Calculated properties

Calculations on the reaction O-H* + MoCp2H2 → O-MoH2(C5H5)* + CpH (MoCp2H2 = bis(cyclopentadienyl)dihydridomolybdenum) on a-SiO$_2$ with an OH site density of 4.1 sites/nm² (cell footprint 1.45 nm², gas pressure set to 10 Pa) with transition-state theory on r2SCAN+rVV10 (remark: this method missed its lab check on sticking probabilities; one patch of a glass that a learned potential made; the adsorbed and transition states count from slightly different forms of the surface; the product can fall back, so it assumes a further step that takes 1 s; the reference surface relaxed to a lower form; the slab has a lower form; with estimated vibrations) yield a lg(r$_{net}$ / s⁻¹) per site, competing pathways excluded, T = 150 °C of -7.6, a lg(r$_{net}$ / s⁻¹) per site, competing pathways excluded, T = 250 °C of -8.1, a lg(r$_{net}$ / s⁻¹) per site, competing pathways excluded, T = 350 °C of -6.7 and a lg(r$_{net}$ / s⁻¹) per site, competing pathways excluded, T = 450 °C of -5.4. With transition-state theory on HSE06-D3(BJ)//r2SCAN+rVV10, we obtain for the reaction F* + aniline → NHPh* + HF on amorphous HfO$_2$ bearing 6.7 fluorine atoms per square nanometer (cell footprint 1.19 nm², gas pressure set to 10 Pa) (remark: r2SCAN+rVV10 missed its lab check on sticking probabilities; includes a rearrangement of the surface; one patch of a glass that a learned potential made; the slab has a lower form) a lg(r$_{net}$ / s⁻¹) per site, competing pathways excluded, T = 150 °C of -12.8, a lg(r$_{net}$ / s⁻¹) per site, competing pathways excluded, T = 250 °C of -7.8, a lg(r$_{net}$ / s⁻¹) per site, competing pathways excluded, T = 350 °C of -5.5 and a lg(r$_{net}$ / s⁻¹) per site, competing pathways excluded, T = 450 °C of -4.8. Calculations on the reaction Mo(cht)(CO)3 → Mo(cht)(CO)2* + CO (Mo(cht)(CO)3 = tricarbonyl(cycloheptatriene)molybdenum) at a full inhibitor layer of bis(dimethylamino)dimethylsilane (bound by SiMe2(NMe2)2 + H* → SiC4H12N* + C2H7N; 1.8 per nm²), less one molecule per cell, on a-Al$_2$O$_3$ with an OH site density of 7.2 sites/nm² (cell footprint 1.11 nm², gas pressure set to 10 Pa) with transition-state theory on HSE06-D3(BJ)//r2SCAN+rVV10 (remark: not checked against measurements; one patch of a glass that a learned potential made; the slab has a lower form; with estimated vibrations) yield a lg(r$_{net}$ / s⁻¹) per site, competing pathways excluded, T = 150 °C of -8.0, a lg(r$_{net}$ / s⁻¹) per site, competing pathways excluded, T = 250 °C of -6.9 and a lg(r$_{net}$ / s⁻¹) per site, competing pathways excluded, T = 350 °C of -6.2. With transition-state theory on r2SCAN+rVV10, we obtain for the reaction N-H* + WCl5 → N-WCl4* + HCl at a full inhibitor layer of acetylacetone (enol) (bound by Hacac + NH2* → C5H7O2* + NH3; 3.4 per nm²) on a-Si$_3$N$_4$ with 4.3 NH$_2$/nm² and 4.3 NH/nm² (cell footprint 1.16 nm², gas pressure set to 10 Pa) (remark: not checked against measurements; a structure isn't fully relaxed; from a constrained structure, not a true saddle; its edge-sharing tetrahedra may be unusually reactive; one patch of a glass that a learned potential made; other bonds change too; the final products' energy is unknown; the slab has a lower form; with estimated vibrations) a lg(r$_{net}$ / s⁻¹) per site, competing pathways excluded, T = 250 °C of -30.9, a lg(r$_{net}$ / s⁻¹) per site, competing pathways excluded, T = 400 °C of -23.4 and a lg(r$_{net}$ / s⁻¹) per site, competing pathways excluded, T = 550 °C of -19.4. With transition-state theory on optB88-vdW//r2SCAN+rVV10, we obtain for the reaction [C3H7O]* + HfCl4 → Cl* + [C3H7O]HfCl3 at a full inhibitor layer of isopropanol (bound by iPrOH → C3H7O* + ½ H2; 3.8 per nm²) on bare Ru(0001) surface (cell footprint 1.57 nm², gas pressure set to 10 Pa) (remark: not checked against measurements; from a constrained structure, not a true saddle; the separated products may be too high; the top may be a constrained point on the way into the layer; with estimated vibrations) a lg(r$_{net}$ / s⁻¹) per site, competing pathways excluded, T = 150 °C of -3.2, a lg(r$_{net}$ / s⁻¹) per site, competing pathways excluded, T = 250 °C of -2.7 and a lg(r$_{net}$ / s⁻¹) per site, competing pathways excluded, T = 350 °C of -2.4. Calculations on the reaction Hf(NMe2)4 → Hf(NMe2)3* + NMe2* (Hf(NMe2)4 = tetrakis(dimethylamido)hafnium) at a full inhibitor layer of ethanethiol (bound by EtSH → C2H5S* + ½ H2; 6.1 per nm²), less one molecule per cell, on bare W(110) surface (cell footprint 1.48 nm², gas pressure set to 10 Pa) with transition-state theory on r2SCAN+rVV10 (remark: not checked against measurements; an unconfirmed saddle; the product can fall back, so it assumes a further step that takes 1 s; with estimated vibrations) yield a lg(r$_{net}$ / s⁻¹) per site, competing pathways excluded, T = 150 °C of -25.5, a lg(r$_{net}$ / s⁻¹) per site, competing pathways excluded, T = 250 °C of -24.4 and a lg(r$_{net}$ / s⁻¹) per site, competing pathways excluded, T = 350 °C of -23.6.